Within r2SCAN, the Ni-Ag-Au compound Ni2AgAu (P2/m) is found to have a volume of 14.2 A^3/atom. the barium iridium zinc oxide Ba2IrZnO6 (Fm-3m) was studied in LDA (remark: not the ground state; doubtful), where its volume equals 12.7 A^3/atom.